DFT results

Formula	Case	Theory	Remark	Surface stress f along the 7.33 Å cell axis (f > 0 for tension) [N/m]	in-plane surface stress normal to the 7.33 Å lattice vector (positive = tensile) [N/m]	Absolute shear surface stress along the 7.33 Å lattice vector [N/m]
unsupported 3-cation-layer ZrO2 (111) slab cleaved from the monoclinic P21/c phase	with 4 adsorbed H2O per face in a 49 Å² surface unit cell	r²SCAN+rVV10	not checked against measurements	1.21	-0.57	0.46